{"formula": "ScNb2B4", "sg": "Immm", "xc": "DFT-r2SCAN", "L* value": 74, "CIELAB a*": 1, "CIELAB b*": -1, "C*_ab": 2}
{"formula": "Y2Au4ZnGa3", "sg": "P-4m2", "xc": "DFT-r2SCAN", "L* value": 77, "CIELAB a*": 7, "CIELAB b*": 7, "C*_ab": 9}
{"formula": "Hf2Rh5Sb", "sg": "Pbam", "xc": "DFT-r2SCAN", "L* value": 78, "CIELAB a*": 0.00, "CIELAB b*": 1, "C*_ab": 1}
{"formula": "Ba3YSe4", "sg": "Cmmm", "xc": "r2SCAN+rVV10", "L* value": 40, "CIELAB a*": -2, "CIELAB b*": -13, "C*_ab": 13}
{"formula": "Hf4PtGe", "sg": "P4/mcc", "xc": "DFT-r2SCAN", "L* value": 77, "CIELAB a*": 0.00, "CIELAB b*": 3, "C*_ab": 3}
{"formula": "NbMoNi6", "sg": "Pmm2", "xc": "DFT-r2SCAN", "L* value": 83, "CIELAB a*": 1, "CIELAB b*": -3, "C*_ab": 3}
{"formula": "Li2ZnGe", "sg": "P63/mmc", "xc": "DFT-r2SCAN", "L* value": 72, "CIELAB a*": -3, "CIELAB b*": -6, "C*_ab": 7}
{"formula": "calcium ruthenium trioxide", "sg": "Pnma", "xc": "DFT-r2SCAN", "L* value": 55, "CIELAB a*": -4, "CIELAB b*": -10, "C*_ab": 11}
{"formula": "Bi3Se4", "sg": "R-3m", "xc": "r2SCAN+rVV10", "L* value": 78, "CIELAB a*": -3, "CIELAB b*": -6, "C*_ab": 7}
{"formula": "PdIrTe6", "sg": "R-3", "xc": "r2SCAN+rVV10", "L* value": 84, "CIELAB a*": 0.00, "CIELAB b*": 4, "C*_ab": 4}
{"formula": "Hf2Rh5Al", "sg": "Pbam", "xc": "DFT-r2SCAN", "L* value": 77, "CIELAB a*": -1, "CIELAB b*": 0.00, "C*_ab": 1}
{"formula": "Cu5Te6", "sg": "C2/m", "xc": "DFT-r2SCAN", "L* value": 86, "CIELAB a*": -3, "CIELAB b*": 41, "C*_ab": 41}